Calculated properties

crystal  symmetry  theory  result  lab value
Ac2MgIr  Fm-3m  r²SCAN+rVV10  crystallographic density D_x 9.85 g/cc; energy relative to competing phases 290 meV/atom; cohesive energy per atom 4.46 eV/atom; electronic density of states at the Fermi level N(E_F) 0.58 per eV per atom  -
monoclinic Sn2Cu6SiS9  #5  r²SCAN+rVV10  crystallographic density D_x 4.58 g/cc; energy relative to competing phases 30 meV/atom; cohesive energy per atom 4.02 eV/atom  -
rhombohedral Al2CoCuO6  #146  r²SCAN+U  crystallographic density D_x 5.16 g/cc; energy relative to competing phases 84 meV/atom  -
monoclinic CdCuLiSiSe2S2  #5  r²SCAN+rVV10  crystallographic density D_x 4.28 g/cc; energy relative to competing phases 18 meV/atom; cohesive energy per atom 3.72 eV/atom  -
orthorhombic Pd2KRb3Te2O10  #59  r2SCAN  crystallographic density D_x 5.55 g/cc; energy relative to competing phases 0 meV/atom; cohesive energy per atom 3.78 eV/atom  -
tetragonal ZrBaNaSbO6  #129  r2SCAN  crystallographic density D_x 5.77 g/cc; cohesive energy per atom 5.53 eV/atom  -
trigonal AuAg7F4  #156  r2SCAN  crystallographic density D_x 9.54 g/cc; energy relative to competing phases 18 meV/atom; cohesive energy per atom 3.05 eV/atom; electronic density of states at the Fermi level N(E_F) 0.11 per eV per atom  -
tetragonal Al2Ru3Ge2  #139  r2SCAN  crystallographic density D_x 8.62 g/cc; energy relative to competing phases 49 meV/atom; cohesive energy per atom 5.33 eV/atom; electronic density of states at the Fermi level N(E_F) 0.29 per eV per atom  -
trigonal Sn4Cu3Pt2Sb2  #164  r2SCAN  crystallographic density D_x 9.66 g/cc; cohesive energy per atom 3.94 eV/atom; electronic density of states at the Fermi level N(E_F) 0.372 per eV per atom  -
Pd9Si2  Pnma  r2SCAN  crystallographic density D_x 10.52 g/cc; energy relative to competing phases -9 meV/atom; cohesive energy per atom 4.65 eV/atom; electronic density of states at the Fermi level N(E_F) 0.42 per eV per atom  density 10.65 g/cm³ (orthorhombic, calculated from X-ray cell)
orthorhombic Ga3Ni13Ho6  #63  r2SCAN  crystallographic density D_x 9.71 g/cc; energy relative to competing phases 9 meV/atom; electronic density of states at the Fermi level N(E_F) 0.50 per eV per atom  -
orthorhombic LuBaHO2  #74  r2SCAN  crystallographic density D_x 7.40 g/cc; energy relative to competing phases 45 meV/atom; cohesive energy per atom 5.53 eV/atom  -